compound  space group  system  theory  remark  result
trigonal Ag2CuSc3Se6  P-31m, No. 162  -  HSE  doubtful: it includes the strain energy of another functional's geometry  alloy formation enthalpy from the P-3m1 parent compounds ScCuSe2 and ScAgSe2 15.40 meV atom⁻¹
ZrNiCuAl  P-6m2  Hf substituting for Zr (8-fold site), 1 in 8  BEEF-vdW  doubtful: it includes the strain energy of another functional's geometry  substitution energy 0.07 eV
MgLaYAl  F-43m  (110) surface, 7.9 Å film  r²SCAN  -  average nearest-neighbour interatomic distance 3.202 Å; vertical distance between the film's topmost and bottommost nuclei 5.776 Å; minimum distance between any two atoms 3.174 Å
L12 NiFe3(111)  Pm-3m, No. 221  6.0 Å film  r²SCAN  -  net spin moment 2.36 μB/atom